{"compound": "elementary step NH3(ads) + O(ads) → NH2(ads) + OH(ads) on the Si-terminated (10-12) surface of NbSi2", "method": "harmonic transition-state theory on RPBE//rev-vdW-DF2", "remark": "the surface itself rearranges; the barrier may be too low, as DFT didn't follow the whole path", "log10 of the forward rate constant in s⁻¹ at 200 °C, per site at unit coverages": 6.1, "log10 of the forward rate constant in s⁻¹ at 300 °C, per site at unit coverages": 7.1, "log10 of the forward rate constant in s⁻¹ at 400 °C, per site at unit coverages": 7.9}
{"compound": "the aqueous cleavage of the Si-O bond of Si(CH3)3-OH (a cluster model of a low-k organosilicate) by HF2⁻", "system": "3 further explicit waters, etchant at 1 mol/L, direct path with no adduct", "method": "LC-ωPBE-D3(BJ)/SMD//B3LYP-D4", "remark": "this method missed its lab check", "complexation free energy at 25 °C (reactant complex minus separated reactants) [kJ mol⁻¹]": 23.5, "activation free energy with respect to the isolated reactants at 25 °C (Si–O scission with Si–F formation and H transfer) [kJ mol⁻¹]": 82.4, "ΔGPC relative to isolated reactants (T = 25 °C) [kJ mol⁻¹]": 25.3}
{"compound": "interstitial Ag in amorphous Ta50Si20N30", "system": "largest-void insertion with ionic relaxation, mean of the per-site values", "method": "PBEsol on r2SCAN geometries", "remark": "not checked against measurements; a learned potential made the glass; the glass settled further at some sites", "E_sol (ref. bulk Ag) [eV]": 1.02}
{"compound": "CH3CHCH(a) → CH2CHCH(a) + H(a) on CoSi2(110)-Co/Si", "method": "r2SCAN+rVV10//rev-vdW-DF2", "remark": "the same calculation in rev-vdW-DF2 missed its lab check", "Ea from the adsorbed reactant [eV]": 0.87}
{"compound": "monoclinic hafnium dioxide", "system": "Ni(Hf) center, spin-1 center in the 0 charge state, symmetry close to C1", "method": "PBEsol on HSE06 geometries", "remark": "the ground state is unsure; not a gapped ground state in this method", "total spin population on the Hf atoms [electrons]": -0.01, "total spin population on the Ni atoms [electrons]": 0.92, "total spin population on the O atoms [electrons]": 1.09}
{"compound": "one V atom on free-standing monolayer 1H-TaS2 with one S vacancy in the upper face", "system": "where it lands from below", "method": "rev-vdW-DF2", "atoms-in-molecules (AIM) charge on V [e]": 1.01, "site-projected moment of V (Hirshfeld scheme) [Bohr magnetons]": 0.52, "total magnetic moment [Bohr magnetons]": 0.82, "shortest V–S distance d_min [Å]": 2.21, "shortest V–Ta distance d_min [Å]": 2.80}
{"compound": "fluorinated wurtzite ZnO(10-10), with 11.9 F per nm²", "system": "surface O atom (bonded to 3 Zn; 1.8 Å below the surface's top heavy atom; one of 4 alike)", "method": "HSE06 ΔSCF on r2SCAN+rVV10 geometries", "remark": "its lab check passed, but had no case like this; the surface is metastable, as it has a lower form", "O 1s photoelectron peak position on a vacuum-referenced binding-energy scale calibrated with one experimental line [eV]": 536.55, "O 1s BE shift from the substrate signal [eV]": -0.70}
{"compound": "gaseous AlH3(NCMe)", "system": "name: (acetonitrile)trihydridoaluminium", "method": "r2SCAN-D4//ωB97X-D3(BJ)", "remark": "not checked against measurements", "IE_v [eV]": 9.28, "adiabatic IP [eV]": 8.26, "adiabatic electron affinity [eV]": 0.69, "first VDE of the corresponding monoanion [eV]": 2.01}
{"compound": "body-centered cubic wolfram", "system": "W-vacancy-assisted migration of W-site Ag, path: the lowest for long-range travel", "method": "DFT (PBEsol)", "remark": "this method missed its lab check", "pressure derivative of the migration barrier, dE_m/dP [Å^3]": 0.8, "lowest slope of migration energy vs. tensile biaxial strain in the (110) plane among hop orientations [meV/%]": -95, "highest slope of migration energy vs. tensile biaxial strain in the (110) plane among hop orientations [meV/%]": 58, "(∂Em/∂ε)_min over orientations, uniaxial stress along [100], tension positive [meV/%]": -8, "maximum strain derivative of the migration barrier over orientations, uniaxial stress along [100] (tensile strain positive) [meV/%]": -6}
{"compound": "clean Ru(0001) vs. a-Si3N4 bearing 4.3 NH2/nm² and 4.3 NH/nm²", "system": "initial uptake of bis(ethylcyclopentadienyl)ruthenium after the inhibitor (dimethylamino)trimethylsilane (100 Pa; a full layer wherever it stays), precursor partial pressure 10 Pa", "method": "transition-state theory on r2SCAN+rVV10 (no better than guessing on published processes)", "remark": "this method missed its lab check on sticking probabilities; first steps on ideal surfaces, not a film's selectivity; one patch of a glass that a learned potential made; the slab has a lower form; this approach missed its lab check on selectivity; uptake on Ru(0001) is rough; uptake on Si3N4 is rough", "log10 of the relative uptake rate on Ru(0001) versus Si3N4 at 150 °C": 19.0, "log10 of the relative uptake rate on Ru(0001) versus Si3N4 at 250 °C": 15.2, "log10 of the relative uptake rate on Ru(0001) versus Si3N4 at 350 °C": 12.6}
{"compound": "SF6 adsorbed on Si(100)-(2×1) with one OH and one H per dimer, all OH on the same side of the row", "system": "molecularly adsorbed at 0.85 per nm²", "method": "r2SCAN+rVV10", "remark": "at best metastable, as a reacted form is lower in r2SCAN+rVV10", "nearest nonbonded approach of adsorbate F to surface H [Å]": 2.24, "largest-magnitude change in S-F bond length on adsorption (signed) [Å]": 0.010}
{"compound": "the reaction Ta(cyclo[CCHCHCHCH])* → Ta* + cyclo[CCHCHCHCH]* on Si-terminated TaSi2(10-12)", "method": "harmonic transition-state theory on rev-vdW-DF2", "remark": "this method missed its lab check on barriers", "log10(kf/s⁻¹) at 200 °C": -18.9, "log10(kf/s⁻¹) at 300 °C": -13.2, "log10(kf/s⁻¹) at 400 °C": -9.2, "log10 of the reverse rate constant in s⁻¹ at 300 °C, per site at unit coverages": 4.0}
{"compound": "layer of Me-amd* on Ru(10-11)", "system": "1.59 nm² cell, Me-amd: N,N'-dimethylacetamidinate", "method": "rev-vdW-DF2", "remark": "not checked against measurements; a forced packing, past saturation", "ΔEf per adsorbate at θ = 4.4 nm⁻² (ref. CH4(g), NH3(g), H2(g)) [eV]": 3.60}
{"compound": "GaAs(110) with one OH on each surface Ga atom and one H on each surface As atom", "system": "Si atom (in C3H9Si; bonded to 3 C, and to O of the surface) of the adsorbed product of the step O-H* + SiMe3(NMe2) → O-SiMe3* + HNMe2, areal coverage of 0.74 per square nanometer", "method": "r2SCAN+rVV10", "remark": "the surface is metastable, as it has a lower form; the product may have lower forms", "shortest Si–C bond [Å]": 1.86, "maximum Si–C bond length [Å]": 1.88, "Si–O(surf) bond length [Å]": 1.64, "vertical position with respect to the top non-H surface atom prior to adsorption [Å]": 1.5}
{"compound": "gas-phase reaction AlCl3(NH3) → AlCl3 + NH3", "method": "CCSD(T)//PBE0-D3(BJ)", "bond dissociation enthalpy (BDE) at 298 K [kJ mol⁻¹]": 153.7}
{"compound": "CH3CH(CH2)CH3 ligand loss, Al(CH3CH(CH2)CH3)(CH2CHCH2)* → Al(CH2CHCH2)* + CH3CH(CH2)CH3*, on the Al/Co-terminated (110) face of CoAl", "method": "harmonic transition-state theory on RPBE//rev-vdW-DF2", "log10(kf/s⁻¹) at 200 °C": -3.1, "log10(kf/s⁻¹) at 300 °C": -0.5, "log10(kf/s⁻¹) at 400 °C": 1.3, "log10 of the reverse rate constant in s⁻¹ at 300 °C, per site at unit coverages": 3.8}
{"compound": "NH3 adsorbed on Al/Ir-terminated IrAl(110)", "method": "optB88-vdW//rev-vdW-DF2", "remark": "the same calculation in rev-vdW-DF2 missed its lab check", "chemisorption or physisorption energy (negative if bound) [eV]": -0.89}
{"compound": "wurtzite Al0.75Sc0.25N in which Hf replaces 8.33% of the cations and C replaces 8.33% of the anions", "system": "σ = 0, monodomain, single SQS configuration, Al32Sc12Hf4C4N44", "method": "DFT-LDA", "remark": "not checked against measurements", "piezoelectric coefficient e33 [C m⁻²]": 2.90, "piezoelectric coefficient e31 [C m⁻²]": -0.84, "piezoelectric coefficient e15 [C m⁻²]": -0.24, "effective piezoelectric stress coefficient e31,f of a clamped film [C m⁻²]": -2.76}
{"compound": "clean Cu(111)", "system": "(cyclopentadienyl)tris(dimethylamido)hafnium adsorbed on a full inhibitor layer of pyrrole (bound by pyrrole → C4H4N* + ½ H2; 4.0 per nm²), at a gas pressure of 10 Pa, in a 1.48 nm² simulation cell", "method": "transition-state theory on optB88-vdW//r2SCAN+rVV10", "remark": "not checked against measurements; with estimated vibrations", "log10 θ_mol,eq (fractional, non-reactive) at 250 °C": -5.2}
{"compound": "MgO (magnesium monoxide)", "space_group": "Fm-3m", "system": "Pd(Mg) center", "method": "DD-RSH-CAM", "remark": "less sure for a partly filled d or f shell; the host's gap may be too wide", "(−/2−) CTL above the VBM [eV]": 7.50, "(−/2−) CTL below the CBM [eV]": 1.02}
{"compound": "InGaZnO4 (amorphous, quench rate = 270 K/ps)", "system": "O atom (bonded to 1 Ga and 3 Zn; 3.84 Å from the defect) at interstitial H (charge -1; as H on metal; nearest metals In at 1.8 Å, Zn at 2.0 Å, Zn at 2.5 Å, Ga at 3.2 Å and Zn at 3.2 Å)", "method": "DFT (r2SCAN)", "remark": "such values missed their lab check; a learned potential made the glass; usually not the lowest form at this charge; includes a lasting rearrangement of the glass", "¹⁷O quadrupole coupling C_Q (eQV_zz/h) [MHz]": 2.38, "asymmetry parameter η of the electric field gradient tensor": 0.47}
{"compound": "antipolar Pbca polymorph of Hf0.5Zr0.5O2 co-substituted with gadolinium (6.25% of metal sites) and scandium (6.25% of metal sites) and compensated by oxygen vacancies (3.12% of oxygen sites)", "system": "σ = 0, single SQS configuration, Hf14Zr14Gd2Sc2O62", "method": "DFT-LDA", "remark": "not checked against measurements", "smallest of the three pseudocubic lattice parameters [Å]": 5.012, "intermediate pseudo-cubic cell parameter [Å]": 5.049, "longest pseudocubic lattice parameter [Å]": 5.178}
{"compound": "Au", "space_group": "Fm-3m", "system": "Ag on Au's site at the coherent twin boundary on (111)", "method": "r2SCAN (VASP)", "Bader charge of Ag at the site nearest the fault plane [e]": 0.3, "closest silver–gold contact at the position nearest the plane of the fault [Å]": 2.914, "distance of the Ag atom from its nominal position when occupying the site nearest the fault plane [Å]": 0.00, "Bader charge of Ag far from the fault [e]": 0.3, "smallest silver–gold separation well away from the fault [Å]": 2.911, "off-center displacement of Ag far from the fault [Å]": 0.00}
{"compound": "a-InGaZnO (In:Ga:Zn = 3:1:2)", "system": "metal with a share of the trapped electrons at an O vacancy holding one H (charge -1; with two electrons trapped on metals)", "method": "HSE06 on r2SCAN geometries", "remark": "such values missed their lab check, which had only other elements; a learned potential made the glass; most sites may ionize in a larger cell; some sites include a lasting rearrangement of the glass; most sites are probably less stable than at charge +1", "¹¹⁵In C_Q magnitude (mean of the 4 sites with 5 O neighbors) [MHz]": 240}
{"compound": "missing O atom near the interface of Al2O3 with 4H-SiC(0001)", "system": "a-Al2O3/4H-SiC(000-1) C-face, interface 2, 3.1 Å into the a-Al2O3, site bonded to 3 Al", "method": "hybrid DFT (HSE06)", "remark": "one site in one model; a lower structure may be missing; this method missed its lab check; includes rebonding", "fixed-geometry +2 → +1 level above the valence-band edge of 4H-SiC [eV]": 2.84, "Franck-Condon shift in the final state of the +2 → +1 charge transition [eV]": 1.82, "fixed-geometry +1 → +2 level above the valence-band edge of 4H-SiC [eV]": -0.05, "Franck-Condon shift in the final state of the +1 → +2 charge transition [eV]": 1.07, "ΔQ between the relaxed geometries of charge states +2 and +1 [amu^½ Å]": 4.4}
{"compound": "one Sr atom on free-standing monolayer 1H-MoS2 with one S vacancy in the upper face", "method": "HSE06+rVV10 on r2SCAN+rVV10 geometries", "remark": "the same calculation in r2SCAN+rVV10 missed its lab check", "binding energy at the most stable site, relative to the free atom (positive = bound) [eV]": 4.48, "energy of the most strongly bound site measured from the adatom state on the pristine sheet [eV]": -2.84}
{"compound": "amorphous In-Ga oxide (In:Ga = 1:1)", "system": "Ga atom (bonded to 6 O at 1.87 to 2.33 Å), defect-free, quenched sample 4", "method": "LAK on r2SCAN geometries", "remark": "such values missed their lab check; a learned potential made the glass; the sign means little, as η is near 1", "quadrupole interaction constant C_Q of the ⁷¹Ga nucleus [MHz]": 15.4}
{"compound": "5-layer stack of BN in Ab Ca Ab Ca Ab stacking", "system": "stacking order: bottom → top, anions: uppercase", "method": "DFT-LDA", "remark": "not checked against measurements", "mean electrostatic potential at the atomic positions in layer 2 referenced to that in layer 1 (bottom layer counted first) [mV]": -126.3, "mean electrostatic potential at the atomic positions in layer 3 referenced to that in layer 2 (bottom layer counted first) [mV]": 136.6, "mean electrostatic potential at the atomic positions in layer 4 referenced to that in layer 3 (bottom layer counted first) [mV]": -136.6, "mean electrostatic potential at the atomic positions in layer 5 referenced to that in layer 4 (bottom layer counted first) [mV]": 126.3}
{"compound": "2H-WS2", "space_group": "P63/mmc", "system": "interstitial N, with the pure elements as reservoirs", "method": "r2SCAN+rVV10 with HSE06 band edges", "remark": "a lower state may be missing; not checked against measurements", "ΔHf (EF = E_VBM + Eg/2) [eV]": 2.49, "most stable charge state with the Fermi level at midgap [e]": -1}
{"compound": "sapphire (aluminium oxide)", "system": "diffusion of interstitial F, path: the lowest for long-range travel within one plane, charge +1", "method": "DD-r2SCAN", "remark": "a rival form or path lies close; not checked against measurements", "lowest eigenvalue of the saddle-point elastic dipole tensor relative to the orientation-averaged ground state (positive for lattice expansion) [eV]": -8.2, "intermediate principal component of the activation elastic dipole, saddle point minus orientation-averaged ground state (positive if it expands the crystal) [eV]": -6.4, "max. principal value of the migration dipole tensor, transition state minus orientational average of the ground state (> 0 for expansion) [eV]": 7.2}
{"compound": "w-Al0.75Sc0.25N:Ga with Ga at 8.33% of cation sites", "system": "single-domain (0001) epitaxial film, +3% biaxial strain, alloy modeled by one Al32Sc12Ga4N48 SQS", "method": "DFT-LDA", "remark": "not checked against measurements", "stiffness matrix element C11 [GPa]": 296, "stiffness matrix element C12 [GPa]": 132, "stiffness matrix element C13 [GPa]": 130, "stiffness matrix element C33 [GPa]": 163, "stiffness matrix element C44 [GPa]": 119}
{"compound": "the aqueous cleavage of the Ti-O bond of Ti(OH)3-OTi(OH)3 (a cluster model of TiO2) by HCl", "system": "3 further explicit waters, etchant at 1 mol/L, its parts already together, a path on which the metal first binds the new group", "method": "LC-ωPBE-D3(BJ)/SMD//B3LYP-D4", "remark": "this method missed its lab check; the change with temperature is unreliable; the metal has fewer neighbors than in many solids, so may react far more easily than its film; the metal may hold too few waters; ωB97M-V's barriers on metals are below measured ones; forms with a further bridge, which can be much lower, were left out", "decadic logarithm of the Eyring–Polanyi rate per bond in s⁻¹ at 80 °C with the pre-formed etchant complex at 1 mol dm⁻³": 5.3}